DFT results

When BaNb7O9 [P4/mmm] is calculated with r2SCAN, the net magnetization is 0.00 μB per atom.

We ran r²SCAN+U on LuCu2ScO4 [P-3m1] and found that its ΔH_f is -2.65 eV atom⁻¹.

We ran PBEsol on ThZrRu2 [Fm-3m] and found that its volumetric mass density is 11.40 g/cm³, its E_compound − E_competing phases is 201 meV per atom and its density of states at the Fermi energy is 0.67 per eV per atom.

We ran r2SCAN on Li2Zn2InGaP4 [P3m1] and found that its κ_ph,a (300 K, r2SCAN BTE) is 3.97 W m⁻¹ K⁻¹, its b-axis lattice thermal conductivity at 300 K from the Boltzmann transport equation with r2SCAN is 3.97 W m⁻¹ K⁻¹, its κ_ph ∥ c (300 K, BTE, r2SCAN) is 2.16 W m⁻¹ K⁻¹, its Λ_50 at 300 K (phonon BTE, r2SCAN) is 51.8 nm, its lattice contribution to the thermal conductivity at 300 K (directional average, single isotope per element, r2SCAN + BTE) is 3.40 W m⁻¹ K⁻¹ and its 4-phonon to total scattering rate ratio for heat-carrying modes (phonon BTE, r2SCAN, 300 K) is 16.2 %.

We ran r2SCAN on GaGe [Cmcm] and found that its volumetric mass density is 5.63 g/cm³, its E_compound − E_competing phases is 212 meV per atom, its cohesive energy E_c is 3.15 eV atom⁻¹ and its density of states at the Fermi energy is 0.35 per eV per atom.

When Tl8Al6Si6O24ClF [P23] is calculated with r2SCAN, the modulus of elasticity in shear is 28 GPa and the E-modulus is 75 GPa.

We ran r2SCAN on SrGa2TiN4 [P3_121] and found that its ΔH_f is -0.98 eV atom⁻¹.

When Fe2CoAs2P4 [P2_1/c] is calculated with r2SCAN, the K_0 is 170 GPa.

We ran r²SCAN, harmonic on Ni3BeZn2 [P4/mmm] and found that its frequency of the top phonon branch at Γ at the r2SCAN level, ignoring LO-TO splitting is 495 cm⁻¹ and its ⟨ω_ph⟩ (r2SCAN) is 236 cm⁻¹.

When CrTiVO6 [P4_2nm] is calculated with r²SCAN+U, the volumetric mass density is 4.55 g/cm³ and the E_compound − E_competing phases is 52 meV per atom.

We ran r2SCAN on CaLu3AlSiO9 [P2_1/c] and found that its volumetric mass density is 6.52 g/cm³.

When BeCrP2O7 [P2_1] is calculated with r²SCAN+U, the modulus of elasticity in shear is 38 GPa and the E-modulus is 95 GPa.

We ran r²SCAN+U on Pt2TiO6 (111) [P4_2/mnm] (remark: may be polar) and found that its E_surf is 1.68 J/m2.

We ran r²SCAN+rVV10 on BiInS [C2/m] and found that its volumetric mass density is 6.59 g/cm³, its E_compound − E_competing phases is 50 meV per atom and its cohesive energy E_c is 3.18 eV atom⁻¹.

We ran r2SCAN on ordered Ba0.2Ca0.8Se [R-3m] and found that its theoretical smallest valence-to-conduction band separation at the same k-point is 2.95 eV.

When Pr2O2S (praseodymium oxysulphide) [I4/mmm] is calculated with HSE06 (remark: 4f levels left out), the theoretical smallest valence-to-conduction band separation at the same k-point is 3.75 eV.